{"compound": "alpha-Al2O3", "space_group": "R-3c", "system": "Bi on Al's site, charge -1, spin 1/2, about C3 symmetry, nucleus: Al with 6 O at 1.91 to 1.93 Å, 3.12 Å from the atom with the most spin", "method": "r2SCAN on HSE06 geometries", "remark": "the isotropic part lacks core polarization", "a_iso(²⁷Al) [MHz]": -5.72, "²⁷Al dipolar hyperfine coupling b (A_∥ = a_iso + 2b) [MHz]": 0.44}
{"compound": "AlN", "system": "(Ca_Al–Zn_Al) defect complex, charge 0, spin 1, about C1 symmetry, nucleus: Al with 4 N at 1.86 to 1.90 Å, 1.9 Å from the atom with the most spin, the lower in isotropic coupling's size of 2 such", "method": "DD-PBE0 on HSE06 geometries", "remark": "the isotropic part lacks core polarization", "a_iso(²⁷Al) [MHz]": -13.3, "²⁷Al dipolar hyperfine coupling b (A_∥ = a_iso + 2b) [MHz]": 0.48}
{"compound": "ZrSiO4", "space_group": "I41/amd", "system": "Al on Si's site next to Y on Zr's site, charge -1, spin 1/2, about Cs symmetry, nucleus: Al with 4 O at 1.70 to 1.80 Å, part of the defect, 1.8 Å from the atom with the most spin", "method": "r2SCAN on HSE06 geometries", "remark": "the isotropic part lacks core polarization", "a_iso(²⁷Al) [MHz]": -24.4, "²⁷Al dipolar hyperfine coupling b (A_∥ = a_iso + 2b) [MHz]": 1.21}